Crystal  Symmetry  System  experimental value  Functional  Remark  E_vac − EF [eV]
AuZnGa  -  slab model of the (10-10) surface, thickness ≈ 12 Å, indices referred to the ordered cell, Cu substituted for the outermost Au  -  PBEsol  -  4.57
ordered Hf0.5Zr0.5  -  slab model of the (11-20) surface, film thickness ~10 Å  -  PBE  -  3.14
VMoO5  P4/n  free-standing 2D crystal, layer count 2  -  rVV10  -  6.04
Sc2Pb  -  slab model of the (10-10) surface, thickness of about 9 Å, with substitution of the outermost Sc by Y  -  PBE  -  3.13
Ni2SeTe  P4mm  sheet, 2 layers  -  LDA  doubtful  5.08
CoNiGeSi  Pmn21  (0 1 0) face, 5.3 Å thick film  -  PBE  -  4.70
FeCl2  P42/mnm  (1 0 0) face, 14.9 Å thick film  -  PW91  not the ground state  5.90
TiGeSi  C2/c  (0 0 1) face, 10.8 Å thick film  -  r2SCAN  -  3.85
FeCo3  Pm-3m  (1 1 1) face, 6.0 Å thick film  -  r2SCAN  -  4.98
rock-salt ZnO  Fm-3m  (110) surface, 10.7 Å film  ZnO (P63mc): work function 4.6 eV (catalyst support, n-type)  PBE+D3(BJ)  -  5.12
tetragonal WSi2  -  (0 0 1) face, 15.6 Å thick film  WSi2 (I4/mmm): work function 4.7 eV (approximate mid-value of reported values)  WC  -  4.53
WReSe4  Cm  sheet, 3 layers  -  PBE+D3(BJ)  -  4.14